Simulation summary

Crystal & Case & Method & Remark & Result \\
\hline
gas-phase dissociation RuEt(CO) → Ru(CO) + C2H5 & - & B2GP-PLYP-D3(BJ)//ωB97X-D3(BJ) & not checked against measurements & dissociation energy at 0 K 2.51 eV \\
stepped Cu(100) surface with a single Ti adatom at a close-packed step & - & transition-state theory on RPBE with r2SCAN+rVV10's prefactor & the same calculation in r2SCAN+rVV10 missed its lab check on barriers & rate constant k(25 °C) per path for hops along the step's lower edge 1.4e+08 s⁻¹; rate constant k(100 °C) per path for hops along the step's lower edge 1e+09 s⁻¹; rate constant k(250 °C) per path for hops along the step's lower edge 9.9e+09 s⁻¹; rate constant k(400 °C) per path for hops along the step's lower edge 3.5e+10 s⁻¹ \\
hydroxylated (001) surface of monoclinic HfO$_{2}$ with 7.6 bridging OH groups per nm² & surface O atom (bonded to H and 2 Hf, and to Hf of the adsorbate; 0.1 Å above the adsorbate-free surface's top heavy atom) beside the adsorbed product of the step O-H* + Hf(NMe2)4 → O-Hf(NMe2)3* + HNMe2, coverage 0.95 per nm² & r2SCAN ΔSCF on r2SCAN+rVV10 geometries & its lab check passed, but had no case like this; the product may have lower forms & O 1s core-level binding energy (CLBE, from the surface's pre-adsorption vacuum level, aligned to one measured peak) 537.17 eV; O 1s CLS relative to the substrate component 1.87 eV; O 1s XPS shift due to initial-state effects, measured from the substrate's own peak 0.96 eV; O 1s core-level shift from the substrate line (final-state part only) 0.91 eV \\
gaseous [MoH5]2 & - & PBE0-D3(BJ) & - & shortest centre–ligand Mo–H bond length 1.676 Å; maximum Mo-H distance between the central atom and its ligands 2.155 Å; q(Mo) of the central atom, IAO 0.61 e; q(Mo) of the central atom from Bader analysis 1.31 e; spacing between the two central atoms 2.362 Å \\
SiMe3(NMe2) adsorbed on bare α-Al2O3(0001) & coverage 0.73 per nm², intact & ωB97M-V//r2SCAN+rVV10 & not checked against measurements & adsorption energy (negative if bound) -2.45 eV \\
bare NiAl(110) & C atom (bonded to 2 O, and to Ni of the surface) of intact adsorbed CO2, coverage 1.08 per nm² & PBEsol ΔSCF on r2SCAN+rVV10 geometries & its lab check passed, but had no case like this; at best metastable, as a reacted form is lower & C 1s binding energy (referenced to the Fermi level, calibrated to one measured line) 286.75 eV \\
silicon (100) surface, 2×1 dimer reconstruction, with one hydrogen atom on each dimer atom & reaction Ru(tmm)(CO)3 → Ru(tmm)(CO)2* + CO (Ru(tmm)(CO)3 = tricarbonyl(trimethylenemethane)ruthenium), 1.18 nm² cell & r2SCAN+rVV10 & not checked against measurements & reaction energy from the separated reactants to the adsorbed products 0.41 eV; ΔE, separated reactants → separated products 0.59 eV; energy of desorption of the volatile product 0.18 eV \\
reaction Hf(N(CH3)2)(NH2)* → Hf(N(CH3)2)(NH)* + H* on Hf/N-terminated HfN(100) & - & rev-vdW-DF2 & this method missed its lab check; the program warned about an electronic state; the barrier may be too low, as DFT didn't follow the whole path & activation energy (E$_{a}$) relative to the adsorbed reactant state 0.83 eV \\
amorphous Ga-Zn oxide (Ga:Zn = 1:5) & O atom (bonded to 2 Ga and 1 Zn at 1.80 to 1.96 Å), defect-free, quenched sample 1 & DFT-r2SCAN & such values missed their lab check; a learned potential made the glass & ¹⁷O quadrupole coupling C_Q (eQV_zz/h) 5.37 MHz; EFG tensor asymmetry 0.60 \\
β-Si$_{3}$N$_{4}$(0001) surface terminated with 6.0 NH$_{2}$ and 6.0 NH per nm² & band of the symmetric N-H stretch of NH2 bonded to Si (one mode per cell) at the reacting site after the step N-H* + MoF6 → N-MoF5* + HF, 1.5 nm² cell & DFT-PBEsol & the product may have lower forms & ⟨d⟩ of the stretching bonds 1.022 Å \\
amorphous In-Ga-O with In:Ga = 3:1 & O atom (bonded to 4 In; 3.41 Å from the defect) at an O vacancy holding one H (charge +1; as H on metal; the missing O was bonded to 3 In and 1 Ga; nearest metals Ga at 1.8 Å, In at 2.3 Å, In at 2.4 Å, In at 2.8 Å and In at 3.7 Å) & DFT-r2SCAN & not checked against measurements; a learned potential made the glass; without the cell's charged background, about 0.2 eV higher per unit of positive charge; with the core hole its sign may differ & initial-state oxygen 1s core-electron binding energy minus its mean value in the film without defects 0.01 eV; initial-state O 1s core-level binding energy shift relative to the same atom in the defect-free structure 0.07 eV \\
amorphous indium gallium zinc oxide with an atomic ratio of In:Ga:Zn = 3:1:1 & In atom (bonded to 7 O; 2.93 Å from the defect) at interstitial H (charge -1; as a hydroxyl; nearest metals In at 2.5 Å, In at 2.6 Å, In at 2.7 Å, Zn at 2.8 Å and In at 2.8 Å) & HSE06 on r2SCAN geometries & such values missed their lab check, which had only other elements; a learned potential made the glass; metals trap two of the electrons, and in HSE06 such forms are almost never as stable as charge +1; includes a lasting rearrangement of the glass & ¹¹⁵In NMR quadrupolar coupling parameter C_Q 148 MHz \\